Simulation summary

| Compound | Symmetry | Case | Theory | Remark | Result |
|---|---|---|---|---|---|
| tetragonal MgHg₂WN₄ | I4̄2m | - | DFT-PBEsol | - | E_form 0.0 eV per atom |
| cubic IrPdSi | F4̄3m | - | PBEsol+SOC | - | density of states within about 0.2 eV of the Fermi energy 0.371 states/eV per atom |
| Ti2PtN | R-3m | - | PET-OMat-S (machine-learned potential) | - | Hill shear modulus 99.90 GPa; VRH-averaged elastic modulus E 257.1 GPa; C11 344.8 GPa; C12 102.9 GPa; C13 131.7 GPa; C33 395.1 GPa |
| Mg4ZnO5 | R-3m | - | MACE-MPA-0 (machine-learned potential) | without LO-TO splitting | maximum zone-center phonon frequency (no LO-TO splitting) 583 cm^-1 |
| Ta6C5 | C2/m | - | r2SCAN+SOC | - | density of states within about 0.4 eV of the Fermi energy 0.310 states/eV per atom |
| trigonal HfTi₄S₄Se₆ | P3m1 | -2.4% uniaxial deformation along [11̄00] | r2SCAN+D3(BJ) | without LO-TO splitting | maximum zone-center phonon frequency (no LO-TO splitting) 376 cm^-1 |
| tetragonal CaMgSb | I4/mmm | - | DFT-PBEsol | - | C33 98.00 GPa; C44 24.22 GPa; VRH Poisson's ratio 0.228; longitudinal wave velocity of the polycrystalline aggregate 4.686 km/s; transverse acoustic velocity vT in polycrystalline form 2.781 km/s; Debye temperature from elastic constants 309.2 K |
| two-layer pseudowollastonite (monocalcium silicate) | C2/c | under biaxial strain of -1% in the (001) plane | MACE-MPA-0 (machine-learned potential) | - | E(ε) − E(0) 0.919 meV atom⁻¹; average of the two in-plane principal stresses (tension taken as positive) -1.086 GPa |
| rhombohedral AlB₃N₃P | R3m | - | DFT-PBEsol | - | density of states within about 0.2 eV of the Fermi energy 0.091 states/eV per atom |
| tetragonal GaAlN₂ | P4/nmm | at 4 GPa | DFT (r2SCAN) | - | cell parameter a 2.907 Å; cell parameter along the c axis 8.245 Å; mass density 5.946 g/cc; average distance from each atom to its closest neighbor 2.016 Å; smallest first-neighbour distance of nitrogen 1.985 Å; longest center-to-vertex distance in the N coordination polyhedron 2.143 Å |
| tetragonal MgCu₂VTe₄ | I4̄2m | - | PBEsol+SOC | - | density of states within about 0.2 eV of the Fermi energy 0.467 states/eV per atom; largest on-site spin moment 1.403 μ_B; largest single-atom μ_orb (magnitude) 0.027 μ_B |
| rhombohedral GaAlP₂ | R3m | - | DFT (r2SCAN) | - | cell parameter a 3.862 Å; cell parameter along the c axis 18.92 Å; mass density 3.234 g/cc; average distance from each atom to its closest neighbor 2.365 Å; shortest interatomic distance involving Ga 2.366 Å |